First-principles data

At the DFT-LDA level, 2H-carborundum(10-10) surface (P63mc) (10.7 Å thick hydrogen-passivated film) shows an ionization potential of 5.08 eV. According to GGA-PBEsol, C2HfSi(11-20) surface (P3m1) (t_film = 10.1 Å) has an ionization potential of 3.84 eV.